Calculated properties

formula  case  method  remark  ZPE-uncorrected reaction energy (electronic energies only) [eV]  Gibbs reaction energy at 200 °C, all gases at 1 bar each [eV]  Gibbs reaction energy at 300 °C, all gases at 1 bar each [eV]  Gibbs reaction energy at 400 °C, all gases at 1 bar each [eV]
reaction Ir(hfac)(CO)2(g) + 9/2 H2(g) + 3/2 O2(g) → Ir(s) + CF3CHO(g) + CO2(g) + 3 CO(g) + CH4(g) + H2O(g) + 3 HF(g)  hfac: hexafluoroacetylacetonate  rev-vdW-DF2  this method missed its lab check, putting depositions too far uphill  -6.41  -8.72  -9.28  -9.84
reaction TaH3Cp2(g) + 2 SiH3N(CH3)2(g) → TaSi2(s) + 2 CpH(g) + 2 CH3NCH2(g) + 9/2 H2(g)  -  optB88-vdW//rev-vdW-DF2  this method missed its lab check, putting depositions too far uphill  2.68  -1.16  -1.87  -2.58
reaction 2 Ni(acac)2(g) + 7/2 [Al(N(CH3)2)3]2(g) + 13/2 H2(g) → Ni2Al3(s) + 4 Al(N(CH3)2)2(acac)(g) + 13 HN(CH3)2(g)  acac: acetylacetonate  rev-vdW-DF2  this method missed its lab check, putting depositions too far uphill  -1.80  -6.61  -7.78  -8.91
reaction 3/2 Pt(s) + O2(g) → 1/2 Pt3O4(s)  -  rev-vdW-DF2  not checked against measurements  -1.89  -0.94  -0.76  -0.57